Computed values

| Formula | Theory | Remark | Surface reaction energy ΔE, each adsorbate in its own cell [eV] |
|---|---|---|---|
| Mo(111) surface reaction cyclo[C(CC)CCH(O)CCHCH](ad) → cyclo[CCCH(O)CCHCH](ad) + C2(ad) | RPBE//rev-vdW-DF2 | not checked against measurements | 0.03 |